First-principles data

When the point defect Sb_Te (next to 4 Hg) in CdHg4Te5 (I-4) (1 in every 15 substituted) is calculated with MS-PBEl (remark: doubtful), the net spin magnetisation per cell is 0.429 μ_B and the largest on-site spin moment is 0.036 μ_B.
We ran PBEsol+D3 on S substituting for P (site 3 of 4) in InAl6P4As3 (R3m) (1 in 12) (remark: doubtful) and found that its net spin magnetisation per cell is 0.434 μ_B and its largest on-site spin moment is 0.043 μ_B.